Task: estimate the r²SCAN result for Cu on Zr's site in monoclinic ZrO2 [P21/c] (net spin 1 μB at charge -2 and 0 μB at charge -3) (remark: such values missed their lab check).
Answer: lattice relaxation energy in charge state -2, starting from the relaxed structure of charge state -3 1.01 eV, electron–phonon coupling strength (Huang–Rhys factor) in charge state -2, from the geometry of charge state -3 25, ħΩ (charge -2, -2/-3 configuration coordinate) 34 meV, lattice relaxation energy in charge state -3, starting from the relaxed structure of charge state -2 0.87 eV, electron–phonon coupling strength (Huang–Rhys factor) in charge state -3, from the geometry of charge state -2 24 and ħΩ (charge -3, -2/-3 configuration coordinate) 29 meV

Q: What does r2SCAN+rVV10 give for the reaction Cu(SMe2)* + SMe2(g) → Cu(SMe2)2* at a top Cu atom (originally bonded to 4 Cl) on (001) facet of CuCl₂ (1.67 nm² surface cell) (remark: not checked against measurements; a lower magnetic state may exist; a state may be metastable)?
A: The ΔE of ligand uptake is -0.45 eV.